Computed values

With r²SCAN, we obtain for TiOHCl (Pmm2) (remark: doubtful) a volume of 13.0 Å³/atom.